(111) face of bare rhodium, ordered monolayer of the carboxylic acid C12H24O2 (R-COOH → RCOO* + ½ H2, R = undecyl), surface density 5.36 molecules per nm², 1 in each cell by r2SCAN+rVV10 on rev-vdW-DF2 geometries (remark: this kind of calculation missed its lab check; such changes were mostly too negative) → change in work function on coating -1.69 eV
amorphous In-Ga-Zn-O (In:Ga:Zn = 1:3:6), O atom (bonded to 1 In, 1 Ga and 1 Zn; 3.81 Å from the defect) at interstitial H (charge +1; as a hydroxyl; nearest metals Ga at 2.5 Å, Zn at 2.6 Å, In at 3.0 Å, Zn at 3.0 Å and Zn at 3.1 Å) by r²SCAN (remark: not checked against measurements; a learned potential made the glass; without the cell's charged background, about 0.2 eV higher per unit of positive charge; with the core hole its sign may differ) → initial-state O 1s binding-energy shift (relative to its element's mean in the defect-free film) -0.09 eV, initial-state O 1s binding-energy shift (relative to the same atom without the defect) 0.15 eV
one Ru adatom on the Au(111) surface biaxially compressed by 3% by GGA-PBEsol (remark: the same calculation in r2SCAN+rVV10 missed its lab check on metal adatoms) → adsorption energy from the free atom (negative if bound) -3.592 eV
AlOF in the amorphous phase, ligand transfer F* + SiBr4 → Br* + SiFBr3, which hands Br to a top Al atom (originally bonded to 4 F and 2 O), simulation cell with a 1.39 nm² cross-section parallel to the surface by HSE06-D3(BJ)//r2SCAN+rVV10 (remark: r2SCAN+rVV10 missed its lab check on barriers; a lower path may exist; one site of one small amorphous model; the barrier may be largely the molecule's release from another site; the starting site has a lower form) → activation barrier (from the adsorbed state) 1.42 eV, transition-state energy (relative to the separated reactants) 0.65 eV, reverse barrier (from the adsorbed products) 0.75 eV
wurtzite-type GaN with beryllium substituted on 4.17% and zirconium on 4.17% of the cation sites, zero pressure, one Ga<sub>44</sub>Be<sub>2</sub>Zr<sub>2</sub>N<sub>48</sub> SQS by HSE (remark: not checked against measurements) → static permittivity perpendicular to c (at fixed strain) 9.67, static permittivity along c (at fixed strain) 10.93
TS2 for cleavage of the Zr–O bond of the ZrO<sub>2</sub> model cluster Zr(OH)<sub>3</sub>-OZr(OH)<sub>3</sub> by H<sub>2</sub>SO<sub>4</sub> in water, 3 further explicit waters, etchant at 1 mol/L, its parts already together, a path on which the metal first binds the new group; at this point: H transfer by B3LYP-D4/C-PCM → Zr-O distance (bond to the leaving group) 2.084 Å, magnitude of the imaginary frequency 815 cm-1
Ir(111) with 0.25 ML of O in fcc hollows, (2×2), gain peak (mostly the O-H stretch of weakly hydrogen-bonded OH bonded to two Ir) in the infrared difference spectrum (after less before, reacting groups only, field normal to the surface, 20 cm-1 line width) of the step Ru(EtCp)2 → C14H17Ru* + H* (Ru(EtCp)2 dissociates at a C-H bond of an ethyl's CH3), cell covering 1.0 square nanometres by r2SCAN+rVV10 (remark: such values missed their lab check in r2SCAN+rVV10; the product may have lower forms) → harmonic wavenumber 3622 cm-1
amorphous In-Ga oxide (In:Ga = 1:1), In atom (bonded to 6 O; to 5 O without the defect; 2.67 Å from the defect) at two interstitial H from a split H2 (charge 0; as one H on metal and a hydroxyl; the metals nearest to either H are In at 1.8 Å, Ga at 2.3 Å, In at 2.7 Å, In at 2.7 Å and In at 2.8 Å) by r²SCAN (remark: such values missed their lab check, which had only other elements; a learned potential made the glass) → quadrupole coupling C_Q of ¹¹⁵In -276 MHz, field-gradient asymmetry η 0.59